Calculated properties

Within PBEsol, PtMoTiTa (I4/mmm) is found to have a longitudinal wave velocity of the polycrystalline aggregate of 4.958 km s⁻¹, a speed of sound (shear waves, polycrystal) of 2.421 km s⁻¹ and a Debye characteristic temperature from elastic data of 322.3 K. ordered VNi4Al0.5Ga0.5 (P-1) was studied in PBEsol (remark: doubtful: it relaxed to a cell whose proportions differ from the given one's by over 8%), where its longitudinal wave velocity of the polycrystalline aggregate equals 6.245 km s⁻¹, its speed of sound (shear waves, polycrystal) equals 3.169 km s⁻¹ and its Debye characteristic temperature from elastic data equals 473.6 K. Within PBEsol, VCr5Pd2 (P-4m2) is found to have a longitudinal wave velocity of the polycrystalline aggregate of 6.225 km s⁻¹, a speed of sound (shear waves, polycrystal) of 2.814 km s⁻¹ and a Debye characteristic temperature from elastic data of 408.7 K. Within PET-MAD-S 1.6 (machine-learned potential), Al4B4P2Sb5As (P1) is found to have a longitudinal wave velocity of the polycrystalline aggregate of 5.419 km s⁻¹, a speed of sound (shear waves, polycrystal) of 3.152 km s⁻¹ and a Debye characteristic temperature from elastic data of 379.9 K. Within rigid-ion Morse (force field), Mg6GeO8 (Fm-3m) is found to have a longitudinal wave velocity of the polycrystalline aggregate of 8.327 km s⁻¹, a speed of sound (shear waves, polycrystal) of 4.774 km s⁻¹ and a Debye characteristic temperature from elastic data of 729.2 K. SnCaSr (F-43m) was studied in PET-OMAD-S (machine-learned potential), where its longitudinal wave velocity of the polycrystalline aggregate equals 3.388 km s⁻¹, its speed of sound (shear waves, polycrystal) equals 1.692 km s⁻¹ and its Debye characteristic temperature from elastic data equals 168.3 K. WTiTaZrC4 (Cm) was studied in PBEsol, where its longitudinal wave velocity of the polycrystalline aggregate equals 7.436 km s⁻¹, its speed of sound (shear waves, polycrystal) equals 4.446 km s⁻¹ and its Debye characteristic temperature from elastic data equals 661.2 K. Ni2Co (C2/c) was studied in PBEsol, where its longitudinal wave velocity of the polycrystalline aggregate equals 6.470 km s⁻¹, its speed of sound (shear waves, polycrystal) equals 3.551 km s⁻¹ and its Debye characteristic temperature from elastic data equals 540.1 K.